Computed values

Within MS0, the (001) facet of F1 Mo1 O4 Sc1 (space group C2/m) (14.8 Å film) (remark: doubtful: it includes the strain energy of another functional's geometry) is found to have a surface formation energy of 0.48 J m⁻².

Within GGA-PBEsol, Ca2 O12 Se1 Sn2 Te1 (space group C2) (remark: doubtful) is found to have a harmonic average of the effective mass of holes over crystal directions of 4.563 m0.

NaFeO2 (sodium ferrite) (space group Pc) was studied in HSE06, where its calculated largest gap near EF equals 4.640 eV, its calculated occupied-unoccupied gap equals 4.640 eV and its maximum local spin moment equals 3.885 Bohr magnetons. As measured, NaFeO2 (β, Pna21) has an ordered moment of 4.2 μB (for Fe, 290 K).

Pt substituting for Ag (6-fold site) in YAg5 (space group F-43m) (1 in 20) was studied in HSE06, where its electronic DOS in a window of about ±0.4 eV centered on the Fermi energy equals 0.421 states/eV per atom.

Ge1 Ni1 Pd1 (space group P4/nmm) was studied in LDA, where its electronic DOS in a window of about ±0.4 eV centered on the Fermi energy equals 0.226 states/eV per atom.

Al_Ge (site 1 of 3) in Cu1 Ge4 Ir3 Sr2 (space group C222) (1 in 12) was studied in r²SCAN, where its cell length a equals 6.077 Å, its lattice parameter b equals 6.081 Å, its unit cell dimension c equals 10.21 Å, its mean distance between the dopant and its 4 nearest neighbours equals 2.523 Å and its ΔV/V (per-atom volumes) equals -0.160 %.

Ag2 In3 La3 Rh1 (space group P-62m) was studied in r²SCAN, where its cell volume per atom equals 25.1 A^3/atom.

Within rVV10, F8 Ge2 Sn1 (space group C2/m) (remark: doubtful) is found to have a harmonic average of the effective mass of holes over crystal directions of 1.923 m0.